Computed values

orthorhombic Zn₃S₂Se (#44) (-1% isotropic strain within the (010) plane) was studied in DFT-PBEsol, where its frequency of the lowest Γ-point optical mode (negative values denote imaginary frequencies) equals 74.95 cm⁻¹, its one-third of the trace of the high-frequency dielectric tensor equals 6.484 and its directionally averaged long-wavelength refractive index equals 2.546. Within DFT-PBE, CaF2 (Fm-3m) (-1% biaxial strain in the (001) plane) is found to have a frequency of the lowest Γ-point optical mode (negative values denote imaginary frequencies) of 243.0 cm⁻¹, a one-third of the trace of the high-frequency dielectric tensor of 2.263, a directionally averaged long-wavelength refractive index of 1.504 and a birefringence Δn (n_e − n_o) of 0.003. Measurements on CaF2 (Fm-3m) find a size of the birefringence of 0.0025 (evaporated film, from columnar microstructure, optic axis normal to film). Measurements on unstrained CaF2 (Fm-3m) find an electronic permittivity of 2.04 and a refractive index of 1.43 (mean index). Within PET-OMat-S (machine-learned potential), tetragonal WVCN (#119) is found to have a frequency of the lowest Γ-point optical mode (negative values denote imaginary frequencies) of -235.0 cm⁻¹. tetragonal BiScO₃ (#99) (P = 16 GPa) was studied in MACE-MPA-0 (machine-learned potential), where its frequency of the lowest Γ-point optical mode (negative values denote imaginary frequencies) equals -112.9 cm⁻¹. hexagonal GaP was studied in DFT-PBE, where its frequency of the lowest Γ-point optical mode (negative values denote imaginary frequencies) equals 74.65 cm⁻¹. rhombohedral ordered AlAs₀.₅Sb₀.₅ (#160) was studied in DFT-PBE, where its frequency of the lowest Γ-point optical mode (negative values denote imaginary frequencies) equals 61.03 cm⁻¹. Within DFT-PBEsol, WC-type HfS (#187) is found to have a frequency of the lowest Γ-point optical mode (negative values denote imaginary frequencies) of 314.8 cm⁻¹. A sheet of SnZnSSe was studied in PET-MAD-S 1.6 (machine-learned potential) (remark: doubtful: it relaxed to a cell whose proportions differ from the given one's by over 8%), where its frequency of the lowest Γ-point optical mode (negative values denote imaginary frequencies) equals 78.58 cm⁻¹. α2-Ti₃Ga was studied in DFT-r2SCAN, where its frequency of the lowest Γ-point optical mode (negative values denote imaginary frequencies) equals 142.2 cm⁻¹. tetragonal CoNiSn₄ (#123) was studied in RPBE, where its frequency of the lowest Γ-point optical mode (negative values denote imaginary frequencies) equals 66.63 cm⁻¹. Within MACE-MPA-0 (machine-learned potential), tetragonal TiNiCuGa (#99) is found to have a frequency of the lowest Γ-point optical mode (negative values denote imaginary frequencies) of 121.5 cm⁻¹. hexagonal Ge₃C (#186) was studied in DFT-PBE, where its frequency of the lowest Γ-point optical mode (negative values denote imaginary frequencies) equals 53.07 cm⁻¹. A sheet of WS2 (+4.5% uniaxial strain along a shortest lattice vector, other dimensions held) was studied in MACE-MPA-0 (machine-learned potential), where its frequency of the lowest Γ-point optical mode (negative values denote imaginary frequencies) equals 250.8 cm⁻¹. trigonal ordered AlTe₀.₂₅Se₀.₂₅S₀.₅ (#156) (P = 1.5 GPa) was studied in r²SCAN+D3(BJ), where its frequency of the lowest Γ-point optical mode (negative values denote imaginary frequencies) equals 29.57 cm⁻¹. Within PET-MAD-S 1.6 (machine-learned potential), trigonal ordered Cd₀.₂₅Hg₀.₂₅Zn₀.₅S (#156) is found to have a frequency of the lowest Γ-point optical mode (negative values denote imaginary frequencies) of 23.90 cm⁻¹. Within bond-order (force field), Cd2SeTe (R3m) is found to have a frequency of the lowest Γ-point optical mode (negative values denote imaginary frequencies) of 56.01 cm⁻¹. orthorhombic SrTiO₂Se (#25) (P = 5 GPa) was studied in PET-OMat-S (machine-learned potential), where its frequency of the lowest Γ-point optical mode (negative values denote imaginary frequencies) equals -115.3 cm⁻¹. ilmenite-type ZnSnO₃ (#148) (+1.5% biaxial strain parallel to (0001), zero out-of-plane strain) was studied in rigid-ion Morse (force field), where its frequency of the lowest Γ-point optical mode (negative values denote imaginary frequencies) equals 111.7 cm⁻¹. tetragonal Cu₂CdGeO₄ (#107) was studied in SevenNet-0 (machine-learned potential), where its frequency of the lowest Γ-point optical mode (negative values denote imaginary frequencies) equals -188.2 cm⁻¹. Within DFT-r2SCAN, WC-type MoN (#187) is found to have a frequency of the lowest Γ-point optical mode (negative values denote imaginary frequencies) of 495.9 cm⁻¹. Within PET-OMat-S+D3(BJ) (machine-learned potential), monoclinic ordered Si₀.₅Ge₂.₅P₄ (#9) is found to have a frequency of the lowest Γ-point optical mode (negative values denote imaginary frequencies) of 54.32 cm⁻¹. Within DFT (LDA), V2CN (P4/mmm) (-1.6% biaxial strain in the (110) plane) is found to have a frequency of the lowest Γ-point optical mode (negative values denote imaginary frequencies) of 188.9 cm⁻¹. Within DFT-PBE, orthorhombic NbV (#65) is found to have a frequency of the lowest Γ-point optical mode (negative values denote imaginary frequencies) of 140.8 cm⁻¹. Within DFT-PBEsol, orthorhombic Mg₅ZnO₆ (#65) (-0.5% isotropic strain within the (001) plane) is found to have a frequency of the lowest Γ-point optical mode (negative values denote imaginary frequencies) of 168.1 cm⁻¹, a one-third of the trace of the high-frequency dielectric tensor of 3.491 and a directionally averaged long-wavelength refractive index of 1.868. CuPt-ordered In₀.₅Ga₀.₅P (-1% isotropic strain within the (0001) plane) was studied in DFT (LDA), where its frequency of the lowest Γ-point optical mode (negative values denote imaginary frequencies) equals 62.27 cm⁻¹. trigonal Sc₂GaN₃ (#164) (uniaxial strain ε = -0.8% along [11-20]) was studied in PET-MAD-S 1.6 (machine-learned potential), where its frequency of the lowest Γ-point optical mode (negative values denote imaginary frequencies) equals 107.9 cm⁻¹. hexagonal Ta₂NbN₃ (#187) was studied in PET-OMAD-S (machine-learned potential), where its frequency of the lowest Γ-point optical mode (negative values denote imaginary frequencies) equals 116.5 cm⁻¹. orthorhombic PdAuSn₈ (#21) was studied in SevenNet-0 (machine-learned potential), where its frequency of the lowest Γ-point optical mode (negative values denote imaginary frequencies) equals 18.82 cm⁻¹. rhombohedral Cs₂FBr (#166) (cell parameters taken from Cs₂FCl) was studied in vdW-DF-cx, where its frequency of the lowest Γ-point optical mode (negative values denote imaginary frequencies) equals 60.99 cm⁻¹. K3ClI2 (P-3m1) (-2.4% biaxial strain in the (11-20) plane) was studied in DFT-PBEsol, where its frequency of the lowest Γ-point optical mode (negative values denote imaginary frequencies) equals 45.14 cm⁻¹, its one-third of the trace of the high-frequency dielectric tensor equals 2.853 and its directionally averaged long-wavelength refractive index equals 1.689. Within DFT (LDA), tetragonal Ba₃VO₅ (#140) is found to have a frequency of the lowest Γ-point optical mode (negative values denote imaginary frequencies) of -63.14 cm⁻¹. Within DFT-r2SCAN, α-NiS (P63/mmc) (+2.4% biaxial strain in the (0001) plane) is found to have a frequency of the lowest Γ-point optical mode (negative values denote imaginary frequencies) of 75.45 cm⁻¹.